DFT results

Calculations on nitrogen trapped by the carbon vacancy in vanadium aluminum carbide (P6_3/mmc) with r2SCAN+rVV10 on rescaled r2SCAN geometries (remark: not checked against measurements) yield a log10 of the vacancies per host atom needed to trap half of the N (100 °C) of -43.4, a log10 of the vacancies per host atom needed to trap half of the N (400 °C) of -24.3 and a log10 of the vacancies per host atom needed to trap half of the N (800 °C) of -15.5.